Simulation summary

Crystal & Space group & Case & Method & Remark & Result \\
\hline
K6TaNbSe16 & C2 & - & HSE06@PBE & - & calculated band gap 1.60 eV \\
Ca4ZnBi & P4mm & - & r2SCAN+rVV10 & doubtful & DOS near E$_{F}$ (about ±0.2 eV) 0.455 states/eV per atom \\
rhombohedral CoNi$_{3}$Sn$_{4}$ & R3, No. 146 & - & LDA & - & DOS at E$_{F}$ 0.589 states/eV per atom \\
Ti5NbN6 & C2/m & -1.5% biaxial strain in the (001) plane & CHGNet 0.3.0 (machine-learned potential) & - & strain energy per atom 4.078 meV/atom; average in-plane stress (tensile positive) -4.417 GPa \\
rhombohedral ordered K$_{0.5}$Li$_{0.5}$NbO$_{3}$ & R3m, No. 160 & -0.8% biaxial strain in the (0001) plane & PBE & doubtful & hole conductivity effective mass (directional harmonic mean) 2.212 m₀ \\
cadmium dibromide & - & two-dimensional (2D) nanosheet & PBE+D3(BJ) & without LO-TO splitting & highest optical phonon frequency at Γ 176 1/cm \\
ordered Ga$_{2}$Se$_{1.5}$Te$_{1.5}$ & - & two-dimensional (2D) nanosheet, on the lattice of Sb4Se3Te3 & HSE06 & doubtful: a control may not isolate what it is meant to, or may not be quite as described & conduction band minimum below the vacuum level 4.76 eV \\
monoclinic PtCoGeSi & Pm, No. 6 & at 7.5 GPa & PET-OMat-S (machine-learned potential) & - & cell volume per atom 13.6 Å³ per atom \\